Formula	Case	Functional	Remark	Result
underdense amorphous InGaZnO4 of density 4.75 g/cm³	In atom (bonded to 6 O; 3.81 Å from the defect) at an O vacancy holding one H (charge +1; as H on metal; the missing O was bonded to 2 Ga and 1 Zn; nearest metals Ga at 1.7 Å, Ga at 1.9 Å, Zn at 2.3 Å, Ga at 3.6 Å and In at 3.8 Å)	LAK on r2SCAN geometries	such values missed their lab check, which had only other elements; a learned potential made the glass	¹¹⁵In NMR quadrupolar coupling parameter C_Q -230 MHz
the reaction CH3CHCH2* → CH3CHCH* + H* on Ru(10-11)	-	r2SCAN+rVV10//rev-vdW-DF2	not checked against measurements	reaction energy for separately adsorbed reactants and products -0.41 eV
Cu2O(100) with 5.6 bridging OH per nm² (a model of copper's native oxide)	reaction C4H9S* + H2 → BuSH + H* at a full inhibitor layer of butanethiol (bound by BuSH + OH* → C4H9S* + H2O; 5.6 per nm²), 1.43 nm² cell, gas at 10 Pa	transition-state theory on ωB97M-V//r2SCAN+rVV10	r2SCAN+rVV10 missed its lab check on layers' densities and losses; a higher saddle may lie on the way	log10 of the rate constant of the reverse reaction in s⁻¹ at 250 °C 6.0; log10 of the reaction probability per impingement at T = 250 °C -22.3
the aqueous equilibrium [Ru(NO3)(H2O)5]⁺ ⇌ [Ru(NO3)(OH)(H2O)4] + H⁺	ligand, in any protonation state: nitrate	DLPNO-CCSD(T)/CBS//B3LYP-D4 plus ωB97M-V/SMD solvation with no outer waters and a literature proton hydration energy	the same calculation in ωB97M-V/SMD missed its lab check; the method's mean absolute error on like measurements is 4.4 log units	pK_a at 25 °C 13.0